Simulation summary

formula	system	theory	remark	mean d(Si-Cu) of the bonds to the surface [Å]	mean Q_Bader of a molecule's largest adsorbed fragment [e]	shift in the slab cell's dipole moment on inhibitor coverage, relative to the uninhibited surface (positive end towards vacuum counted as positive) [e Å]
clean (111) surface of copper	full inhibitor layer of butylsilane (bound by SiH3(nBu) → SiC4H11* + ½ H2), 1.48 nm² slab cell, inhibitor loading 6.1 molecules/nm²	r²SCAN+rVV10	a denser layer of further products may form	2.40	-0.04	1.17